1. hydrogen-covered silicon (001)-2×1 surface containing nonrebonded SB steps, reaction PH3(g) + H* → PH2* + H2(g) (exchange with a surface group; the two bonds swap partners) at a surface Si atom at a step's edge, periodic surface cell, 4.73 nm²: r2SCAN+rVV10 (remark: not checked against measurements) E$_{a}$ from the adsorbed state 2.19 eV, transition-state energy relative to the separated reactants 1.98 eV, activation energy of the reverse reaction starting from the adsorbed products 2.11 eV, max(E$_{j}$ − E$_{i}$) over all states i and later states j of the reaction path, including the desorbed state 2.19 eV
2. α-cristobalite SiO2(101) with 4.9 single silanols per nm², reaction O-AlMeCl* + H2O → O-AlCl(OH)* + CH4 (co-reactant's ligand exchange; following O-H* + AlMe2Cl → O-AlMeCl* + CH4; the grafted Al is bonded to one O and one OH of the surface), 1.63 nm² cell: HSE06-D3(BJ)//r2SCAN+rVV10 (remark: r2SCAN+rVV10 missed its lab check on barriers) E$_{a}$ from the adsorbed state 1.21 eV, transition-state energy relative to the separated reactants 0.11 eV, activation energy of the reverse reaction starting from the adsorbed products 1.66 eV